zinc-blende gallium arsenide, Ga vacancy complexed with S replacing As, charge -1, spin 1/2, about Cs symmetry, nucleus: As with 4 Ga at 2.45 to 2.50 Å, 4.17 Å from the atom with the most spin, mean of 2 alike | HSE06 hybrid DFT (remark: the isotropic part lacks core polarization; in a test radical the isotropic part was over 25% off the all-electron value) | ⁷⁵As isotropic hyperfine coupling constant a_iso: 19.5 MHz | ⁷⁵As anisotropic hyperfine constant b (A∥ = a + 2b): 16.2 MHz